{"compound": "α-quartz SiO2(0001) with 9.7 geminal silanols per nm²", "system": "recoil ejection of H from the surface, kick along the outward normal to the H atom, which has 1 H-O bond to the surface and is outermost, 1.44 nm² cell at 0 K, one trajectory after a recoil of 7.591 eV", "method": "r²SCAN molecular dynamics", "restoring force on H at 1.43 fs [eV/Å]": 2.80, "restoring force on H at 2.99 fs [eV/Å]": 5.11, "restoring force on H at 4.88 fs [eV/Å]": 4.63, "restoring force on H at 7.6 fs [eV/Å]": 1.81, "restoring force on H at 12.1 fs [eV/Å]": 0.49, "restoring force on H at 17.94 fs [eV/Å]": 0.08}